Calculations on a Sb atom occupying a Sc lattice site (Sb(Sc)) in cubic Sc₂O₃ (Ia-3, #206) (on the 8a site with 6 O neighbours at a mean 2.12 Å, with the pure elements as reservoirs) with rev-vdW-DF2 with HSE06 band edges (remark: not checked against measurements) yield a formation energy with Fermi level in mid gap of 6.81 eV and a most stable charge with Fermi level in mid gap of 2 e.
With rev-vdW-DF2 with HSE06 band edges, we obtain for an interstitial Al atom (Alᵢ) in monoclinic ZrO₂ (with the pure elements as reservoirs) (remark: a lower state may be missing; not checked against measurements) a formation energy with Fermi level in mid gap of -1.18 eV and a most stable charge with Fermi level in mid gap of 3 e.
Calculations on Al on Si's site in zinc-blende GeSi (F-43m) (with the pure elements as reservoirs) with r²SCAN with HSE06 band edges (remark: not checked against measurements) yield a formation energy with Fermi level in mid gap of 0.15 eV and a most stable charge with Fermi level in mid gap of -1 e.
With r²SCAN with HSE06 band edges, we obtain for La on Nb's site in ferroelectric LiNbO3 (R3c) (in the growth that favours it most, with chemical potentials relative to the elements of -8.41 eV for La and -7.72 eV for Nb) (remark: not converged with the cell's size; not checked against measurements) a formation energy with Fermi level in mid gap of 2.94 eV.
Calculations on a La atom occupying a Ge lattice site (La(Ge)) in Ge₄Se₃S (P-1, #2) (an ordered alloy, on the 2i site with 1 S + 2 Se neighbours at a mean 2.53 Å, with the pure elements as reservoirs) with r²SCAN+rVV10 with HSE06 band edges (remark: not converged with the cell's size; not checked against measurements) yield a formation energy with Fermi level in mid gap of -4.37 eV and a most stable charge with Fermi level in mid gap of 1 e.
Calculations on interstitial Ni in BN (F-43m) (with the pure elements as reservoirs) with r²SCAN with HSE06 band edges (remark: a lower state may be missing; not checked against measurements) yield a formation energy with Fermi level in mid gap of 12.45 eV and a most stable charge with Fermi level in mid gap of 0.00 e.
With DFT-HSE06, we obtain for interstitial Cu in Dy2O3 (Ia-3) (with the pure elements as reservoirs) (remark: a lower state may be missing; the guest's 4f shell is frozen; not checked against measurements) a formation energy with Fermi level in mid gap of 2.11 eV, a most stable charge with Fermi level in mid gap of 1 e, a formation energy with Fermi level at valence band top (charge +3) of -2.09 eV, a formation energy with Fermi level at valence band top (charge +2) of -1.89 eV, a formation energy with Fermi level at valence band top (charge +1) of -0.63 eV and a formation energy with Fermi level at valence band top (charge -1) of 8.92 eV.
Calculations on a P atom occupying a Be lattice site (P(Be)) in wurtzite BeO (P6₃mc, #186) (with the pure elements as reservoirs) with rev-vdW-DF2 with HSE06 band edges (remark: not checked against measurements) yield a formation energy with Fermi level in mid gap of 9.20 eV and a most stable charge with Fermi level in mid gap of 1 e.
Calculations on an interstitial C atom (Cᵢ) in ZrHfO₄ (P2₁, #4) (an ordered alloy, with the pure elements as reservoirs) with rev-vdW-DF2 with HSE06 band edges (remark: a lower state may be missing; not checked against measurements) yield a formation energy with Fermi level in mid gap of 5.21 eV and a most stable charge with Fermi level in mid gap of 2 e.
With DFT-HSE06, we obtain for a N atom occupying a P lattice site (N(P)) in B3 AlP (with the pure elements as reservoirs) (remark: not checked against measurements) a formation energy with Fermi level in mid gap of 0.28 eV, a most stable charge with Fermi level in mid gap of 0.00 e and a formation energy with Fermi level at valence band top (charge 0) of 0.28 eV.
With r²SCAN with HSE06 band edges, we obtain for a C atom occupying a Ge lattice site (C(Ge)) in GeSi₃ (P-4m2, #115) (an ordered alloy, with the pure elements as reservoirs) (remark: not checked against measurements) a formation energy with Fermi level in mid gap of 1.53 eV and a most stable charge with Fermi level in mid gap of 0.00 e.
With DFT-HSE06, we obtain for a P atom occupying an O lattice site (P(O)) in bixbyite Y₂O₃ (with the pure elements as reservoirs) (remark: not checked against measurements) a formation energy with Fermi level in mid gap of 6.48 eV, a most stable charge with Fermi level in mid gap of 1 e, a formation energy with Fermi level at valence band top (charge +1) of 3.65 eV and a formation energy with Fermi level at valence band top (charge -1) of 10.59 eV.
Calculations on interstitial Zn in wurtzite AlN (P63mc) (in the growth that favours it most, with chemical potentials relative to the elements of 0 eV for Zn) with r²SCAN with HSE06 band edges (remark: a lower state may be missing; not checked against measurements) yield a formation energy with Fermi level in mid gap of 6.19 eV.
With rev-vdW-DF2 with HSE06 band edges, we obtain for an interstitial Cl atom (Clᵢ) in wurtzite CdSe (with the pure elements as reservoirs) (remark: a lower state may be missing; the guest may have taken a host atom's site; not checked against measurements) a formation energy with Fermi level in mid gap of 0.32 eV and a most stable charge with Fermi level in mid gap of 1 e.
Calculations on a Sc atom occupying a Si lattice site (Sc(Si)) in beta-Si₃N₄ (P6₃/m, #176) (with the pure elements as reservoirs) with rev-vdW-DF2 with HSE06 band edges (remark: not converged with the cell's size; not checked against measurements) yield a formation energy with Fermi level in mid gap of 0.12 eV and a most stable charge with Fermi level in mid gap of -1 e.
Calculations on an I atom occupying a Te lattice site (I(Te)) in rhombohedral GeTe (with the pure elements as reservoirs) with DFT-HSE06 (remark: not checked against measurements) yield a formation energy with Fermi level in mid gap of 0.59 eV, a most stable charge with Fermi level in mid gap of 1 e and a formation energy with Fermi level at valence band top (charge +1) of 0.22 eV.
With rev-vdW-DF2 with HSE06 band edges, we obtain for an O atom occupying a S lattice site (O(S)) in CdI2-type HfS₂ (with the pure elements as reservoirs) (remark: not checked against measurements) a formation energy with Fermi level in mid gap of -2.39 eV and a most stable charge with Fermi level in mid gap of 0.00 e.
With r²SCAN+rVV10 with HSE06 band edges, we obtain for a Hf atom occupying a Mo lattice site (Hf(Mo)) in rhombohedral MoS₂ (with the pure elements as reservoirs) (remark: not checked against measurements) a formation energy with Fermi level in mid gap of -1.14 eV and a most stable charge with Fermi level in mid gap of -1 e.
With r²SCAN with HSE06 band edges, we obtain for an interstitial O atom (Oᵢ) in tetragonal MgF₂ (with the pure elements as reservoirs) (remark: a lower state may be missing; not checked against measurements) a formation energy with Fermi level in mid gap of 3.58 eV and a most stable charge with Fermi level in mid gap of -1 e.
Calculations on a Rh atom occupying an In lattice site (Rh(In)) in bixbyite In₂O₃ (Ia-3, #206) (on the 8a site with 6 O neighbours at a mean 2.18 Å, with the pure elements as reservoirs) with rev-vdW-DF2 with HSE06 band edges (remark: not checked against measurements) yield a formation energy with Fermi level in mid gap of 1.76 eV and a most stable charge with Fermi level in mid gap of 1 e.
With r²SCAN with HSE06 band edges, we obtain for a Sb atom occupying a Ge lattice site (Sb(Ge)) in hexagonal GeO₂ (with the pure elements as reservoirs) (remark: not checked against measurements) a formation energy with Fermi level in mid gap of 1.66 eV and a most stable charge with Fermi level in mid gap of 1 e.
With rev-vdW-DF2 with HSE06 band edges, we obtain for a Gd atom occupying a Ti lattice site (Gd(Ti)) in anatase TiO₂ (with the pure elements as reservoirs) (remark: the guest's 4f shell is frozen; not checked against measurements) a formation energy with Fermi level in mid gap of 2.07 eV and a most stable charge with Fermi level in mid gap of -1 e.
With rev-vdW-DF2 with HSE06 band edges, we obtain for a La atom occupying an Al lattice site (La(Al)) in Al₂MgO₄ spinel (Fd-3m, #227) (with the pure elements as reservoirs) (remark: not converged with the cell's size; not checked against measurements) a formation energy with Fermi level in mid gap of 3.30 eV and a most stable charge with Fermi level in mid gap of 0.00 e.
With DFT-HSE06, we obtain for Sb on Se's site in monoclinic As2Se3 (P21/c) (on the 4e site with 2 As neighbours at a mean 2.45 Å, with the pure elements as reservoirs) (remark: not checked against measurements) a formation energy with Fermi level in mid gap of 1.18 eV, a most stable charge with Fermi level in mid gap of 0.00 e, a formation energy with Fermi level at valence band top (charge +3) of 0.50 eV, a formation energy with Fermi level at valence band top (charge +1) of 0.62 eV, a formation energy with Fermi level at valence band top (charge 0) of 1.18 eV and a formation energy with Fermi level at valence band top (charge -1) of 2.25 eV.
With r²SCAN with HSE06 band edges, we obtain for interstitial Fe in monoclinic HfO2 (P21/c) (with the pure elements as reservoirs) (remark: a lower state may be missing; not checked against measurements) a formation energy with Fermi level in mid gap of 2.30 eV and a most stable charge with Fermi level in mid gap of 2 e.
With DFT-HSE06, we obtain for a F atom occupying an O lattice site (F(O)) in GaInZnO₄ (R3m, #160) (on the 3a site with 1 Ga + 3 Zn neighbours at a mean 1.98 Å, with the pure elements as reservoirs) (remark: not checked against measurements) a formation energy with Fermi level in mid gap of -2.06 eV, a most stable charge with Fermi level in mid gap of 1 e and a formation energy with Fermi level at valence band top (charge +1) of -3.58 eV.
Calculations on an interstitial N atom (Nᵢ) in InAs (with the pure elements as reservoirs) with DFT-HSE06 (remark: a lower state may be missing; not checked against measurements) yield a formation energy with Fermi level in mid gap of 3.28 eV, a most stable charge with Fermi level in mid gap of 1 e, a formation energy with Fermi level at valence band top (charge +1) of 3.07 eV and a formation energy with Fermi level at valence band top (charge 0) of 3.34 eV.
With rev-vdW-DF2 with HSE06 band edges, we obtain for a Co atom occupying a Si lattice site (Co(Si)) in sinoite (Si₂ON₂) (with the pure elements as reservoirs) (remark: not checked against measurements) a formation energy with Fermi level in mid gap of 5.26 eV and a most stable charge with Fermi level in mid gap of -1 e.
With rev-vdW-DF2 with HSE06 band edges, we obtain for a P atom occupying a Se lattice site (P(Se)) in cristobalite-like GeSe₂ (I-42d, #122) (with the pure elements as reservoirs) (remark: not checked against measurements) a formation energy with Fermi level in mid gap of 1.34 eV and a most stable charge with Fermi level in mid gap of -1 e.
With r²SCAN with HSE06 band edges, we obtain for an interstitial P atom (Pᵢ) in β-Ga₂O₃ (C2/m, #12) (with the pure elements as reservoirs) (remark: a lower state may be missing; an unsure finite-size correction; not checked against measurements) a formation energy with Fermi level in mid gap of 0.14 eV and a most stable charge with Fermi level in mid gap of 5 e.
With DFT-HSE06, we obtain for a Cu atom occupying a Si lattice site (Cu(Si)) in alpha-quartz SiO₂ (P3₂21, #154) (with the pure elements as reservoirs) (remark: not checked against measurements) a formation energy with Fermi level in mid gap of 9.55 eV, a most stable charge with Fermi level in mid gap of -1 e, a formation energy with Fermi level at valence band top (charge +1) of 10.89 eV, a formation energy with Fermi level at valence band top (charge 0) of 11.54 eV, a formation energy with Fermi level at valence band top (charge -1) of 13.46 eV and a formation energy with Fermi level at valence band top (charge -2) of 17.77 eV.
Calculations on an interstitial Pd atom (Pdᵢ) in B-Ta₂O₅ (C2/c, #15) (with the pure elements as reservoirs) with rev-vdW-DF2 with HSE06 band edges (remark: a lower state may be missing; not checked against measurements) yield a formation energy with Fermi level in mid gap of 2.30 eV and a most stable charge with Fermi level in mid gap of 2 e.